{"formula": "tetragonal CCoRh2Y", "sg": "P4/mmm, no. 123", "xc": "r2SCAN", "electrons per atom (filled shells, C 2p)": 3.3, "band centre from the Fermi level (filled shells, C 2p) [eV]": -5.72}